Simulation summary

surface reaction H2O_ads → OH_ads + H_ads on Mo(110) with 8.9 × 10¹⁴ cm⁻² of preadsorbed Cl, A = 1.12 nm² by r²SCAN+rVV10//rev-vdW-DF2 (remark: the same calculation in rev-vdW-DF2 missed its lab check on clean surfaces' barriers; the barrier may be too high, as the path starts above the reactants' lowest state; the layer rearranges into a higher form than its reference, and a lower one may exist) -> activation energy from the adsorbed reactant 0.91 eV, apparent activation energy relative to the gas-phase reactant 0.71 eV
HCHO* → HCO* + H* on Ru(0001) precovered with 2.9 PF3/nm², A = 1.02 nm² by RPBE//rev-vdW-DF2 -> activation energy from the adsorbed reactant 0.21 eV, reverse activation barrier from the separately adsorbed products 0.54 eV, transition-state destabilization relative to the clean surface, both energies referenced to the gas (positive = less stable) 0.14 eV
TaI5* → TaI4* + I* over Al-terminated Al3Ta(110) in the presence of 3.6 CH3CH(CH2)CH3 per nm², A = 1.4 nm² by RPBE//rev-vdW-DF2 (remark: the layer rearranges into a higher form than its reference, and a lower one may exist; the reactant is unbound in this method, so this means little) -> activation energy from the adsorbed reactant 0.14 eV
CH3CH(CH3)NCCH3* → CH3C(CH3)NCCH3* + H*, Al/Cu-terminated θ-CuAl2(101) by r²SCAN+rVV10//rev-vdW-DF2 (remark: the same calculation in rev-vdW-DF2 missed its lab check) -> activation energy from the adsorbed reactant 1.49 eV
SiH3CH3* → CH3* + SiH3* on tetragonal MoSi2(112) (Si-terminated) with 4.0 N(CH3)2/nm² preadsorbed, A = 1.24 nm² by rev-vdW-DF2 (remark: this method missed its lab check on clean surfaces' barriers; the barrier may be too low, as DFT didn't follow the whole path) -> activation energy from the adsorbed reactant 1.91 eV, apparent activation energy relative to the gas-phase reactant 1.62 eV
the reaction HI* → H* + I* on Si/Ti-terminated Ti5Si3(0001) by rev-vdW-DF2 (remark: this method missed its lab check; the program warned about an electronic state; the saddle is mainly another motion than the bond's breaking) -> activation energy from the adsorbed reactant 0.05 eV, apparent activation energy relative to the gas-phase reactant -0.82 eV
elementary step Si2Cl6* → SiCl2SiCl3* + Cl* on the Si termination of NbSi2(10-12) at 5.2 nm⁻² I precoverage, A = 1.53 nm² by optB88-vdW//rev-vdW-DF2 (remark: the same calculation in rev-vdW-DF2 missed its lab check on clean surfaces' barriers; DFT didn't follow the whole path) -> activation energy from the adsorbed reactant 1.20 eV, apparent activation energy relative to the gas-phase reactant 0.42 eV
reaction Ir(C2H4)2(acac)* → Ir(CH3C(O)CHC(CH2)O)(C2H4)2* + H* on Ir(100), acac: acetylacetonate by rev-vdW-DF2 (remark: this method missed its lab check; it probably has a faster way to split) -> activation energy from the adsorbed reactant 0.58 eV, apparent activation energy relative to the gas-phase reactant -3.01 eV
the reaction C2H5* → CH3* + CH2* on Rh(100) by r²SCAN+rVV10//rev-vdW-DF2 (remark: the same calculation in rev-vdW-DF2 missed its lab check) -> activation energy from the adsorbed reactant 1.05 eV
reaction AlH2(N(CH3)3)* → AlH2* + N(CH3)3* on Al-terminated D023-ZrAl3(110) by RPBE//rev-vdW-DF2 -> activation energy from the adsorbed reactant 0.53 eV
Al(Me-amd)Cl2* → Al(Me-amd)Cl* + Cl* on the Al/Ru-terminated RuAl(110) surface, Me-amd: N,N'-dimethylacetamidinate by optB88-vdW//rev-vdW-DF2 (remark: the same calculation in rev-vdW-DF2 missed its lab check) -> activation energy from the adsorbed reactant 0.09 eV, apparent activation energy relative to the gas-phase reactant -2.06 eV
fragmentation of surface-bound SiI2N(C(CH3)(NCH(CH3)2))(CH(CH3)2) into the adsorbates N,N'-diisopropylacetamidinate and SiI2 on the cobalt/silicon-terminated (110) face of CoSi2, iPr-amd: N,N'-diisopropylacetamidinate by rev-vdW-DF2 (remark: this method missed its lab check; further bonds break past the saddle) -> activation energy from the adsorbed reactant 0.66 eV
scission of surface-bound Co(PF3)4 into surface-bound Co(PF3)3 and PF3 on Co(0001) by RPBE//rev-vdW-DF2 -> activation energy from the adsorbed reactant 0.78 eV
TiSi2(111) surface reaction SiH3N(CH3)2* → SiH2N(CH3)2* + H* (C54 structure, Si-terminated slab, 5.9 at./nm² of preadsorbed I), A = 1.36 nm² by optB88-vdW//rev-vdW-DF2 (remark: the same calculation in rev-vdW-DF2 missed its lab check on clean surfaces' barriers; an adsorbed state may be short-lived; the layer has a lower arrangement that the search missed; the saddle has no imaginary mode on a rigid slab; the surface itself rearranges) -> activation energy from the adsorbed reactant 1.04 eV
reaction AlH3(N(CH3)3)* → AlH2(N(CH3)3)* + H* on Al/Cu-terminated η2-CuAl(001) (axes b < c < a) by rev-vdW-DF2 (remark: this method missed its lab check) -> activation energy from the adsorbed reactant 0.64 eV, apparent activation energy relative to the gas-phase reactant -1.54 eV
the reaction Ni(EtCp)2* → Ni(EtCp)* + (EtCp)* on Ni/Si-terminated NiSi(010) (axes b < a < c) by RPBE//rev-vdW-DF2 (remark: may include a sideways shift of the top layer, which this method favours; DFT didn't follow the whole path) -> activation energy from the adsorbed reactant 1.54 eV
elementary step CH3CH2CH2* + * → CH3CHCH2* + H* on Ni2Al3(10-11) with Al termination by r²SCAN+rVV10//rev-vdW-DF2 (remark: the same calculation in rev-vdW-DF2 missed its lab check) -> activation energy from the adsorbed reactant 1.13 eV
reaction Ti(N(CH3)2)2Cl2* → Ti(N(CH3)2)Cl2* + N(CH3)2* on Al-terminated Al3Ti(110) precovered with 2.9 CH3CH(CH2)CH3 per nm², A = 1.4 nm² by optB88-vdW//rev-vdW-DF2 (remark: the same calculation in rev-vdW-DF2 missed its lab check on clean surfaces' barriers; the layer rearranges into a higher form than its reference, and a lower one may exist; the search may have missed a lower arrangement of the layer) -> activation energy from the adsorbed reactant 0.73 eV, apparent activation energy relative to the gas-phase reactant -0.54 eV, transition-state destabilization relative to the clean surface, both energies referenced to the gas (positive = less stable) 1.04 eV
the reaction MoO2* → MoO* + O* on Si-terminated Mo3Si(110) precovered with 14.8 Si per nm², 1.35 nm² cell by r²SCAN+rVV10//rev-vdW-DF2 (remark: the same calculation in rev-vdW-DF2 missed its lab check on clean surfaces' barriers; the surface itself rearranges; a ligand has nearly left the adsorbed molecule; the layer has a lower arrangement that the search missed; the saddle has no imaginary mode on a rigid slab; a lower path, on which other bonds change too, may exist; the barrier may be too low, as DFT didn't follow the whole path) -> activation energy from the adsorbed reactant 0.47 eV
the reaction Ni(CH2CHCH2)2* → Ni(CH2CHCH2)(CH2CCH2)* + H* on Ni-terminated δ-Ni2Si(100) (axes b < a < c) precovered with 2.9 N(CH3)2 per nm², 1.05 nm² cell by optB88-vdW//rev-vdW-DF2 (remark: the same calculation in rev-vdW-DF2 missed its lab check on clean surfaces' barriers; the layer rearranges into a higher form than its reference, and a lower one may exist; an adsorbed state may be short-lived) -> activation energy from the adsorbed reactant 0.99 eV
the reaction Ti(C6H6)2* → Ti(C6H6)* + C6H6* on N/Ti-terminated TiN(100) by r²SCAN+rVV10//rev-vdW-DF2 (remark: the same calculation in rev-vdW-DF2 missed its lab check; the path may rise further; only an estimate, as no saddle converged) -> activation energy from the adsorbed reactant 1.98 eV, apparent activation energy relative to the gas-phase reactant 0.83 eV
BOC(CH3)(CHC(CH3)(O))_ad → acac_ad + B_ad on platinum (111), acac: acetylacetonate by RPBE//rev-vdW-DF2 -> activation energy from the adsorbed reactant 1.51 eV
elementary step SiH3Cl* → SiH3* + Cl* on Si-terminated WSi2(112) (tetragonal phase) at an initial Cl* coverage of 8.0 nm⁻², A = 1.24 nm² by RPBE//rev-vdW-DF2 (remark: the surface itself rearranges; the layer has a lower arrangement that the search missed; may include a further rebuilding of the surface; the reactant is unbound in this method, so this means little) -> activation energy from the adsorbed reactant 2.94 eV
reaction Rh(CH2CHCH2)(CO)2* → Rh(CH2CHCH2)(CO)* + CO* on Si-terminated MnP-type RhSi(011) (axes b < a < c) precovered with 3.8 CH2CHCH2 per nm², A = 1.58 nm² by rev-vdW-DF2 (remark: this method missed its lab check on clean surfaces' barriers; the layer has a lower arrangement that the search missed; the layer rearranges into a higher form than its reference, and a lower one may exist) -> activation energy from the adsorbed reactant 0.32 eV
C2H2(ads) → CHC(ads) + H(ads) on clean Si-terminated ZrSi2(021), axes c < a < b by RPBE//rev-vdW-DF2 -> activation energy from the adsorbed reactant 0.99 eV, apparent activation energy relative to the gas-phase reactant -0.90 eV
surface reaction Mo(cyclo[CCHCHCHCH])(ads) → Mo(ads) + cyclo[CCHCHCHCH](ads) on Mo5Si3(110) (Si termination) by optB88-vdW//rev-vdW-DF2 (remark: the same calculation in rev-vdW-DF2 missed its lab check; a much lower path may exist; DFT didn't follow the whole path) -> activation energy from the adsorbed reactant 2.50 eV
reaction SiH3CH3* → SiH2CH3* + H* on Si-terminated PtSi(011) (axes b < a < c) precovered with 3.8 CH3 per nm², A = 1.58 nm² by rev-vdW-DF2 (remark: this method missed its lab check on clean surfaces' barriers) -> activation energy from the adsorbed reactant 0.53 eV, reverse activation barrier from the separately adsorbed products 1.80 eV, apparent activation energy relative to the gas-phase reactant 0.20 eV
reaction HfH(cyclo[CCHCHCHCH])(Cp)* → Hf(cyclo[CCHCHCHCH])(Cp)* + H* on Hf/N-terminated HfN(100) by optB88-vdW//rev-vdW-DF2 (remark: the same calculation in rev-vdW-DF2 missed its lab check) -> activation energy from the adsorbed reactant 1.19 eV
Si2H6* → SiH3SiH2* + H* over Si-terminated NiSi2(111) in the presence of 1.7 PF3 per nm², A = 1.15 nm² by optB88-vdW//rev-vdW-DF2 (remark: the same calculation in rev-vdW-DF2 missed its lab check on clean surfaces' barriers) -> activation energy from the adsorbed reactant 0.61 eV, apparent activation energy relative to the gas-phase reactant 0.07 eV, transition-state destabilization relative to the clean surface, both energies referenced to the gas (positive = less stable) -0.09 eV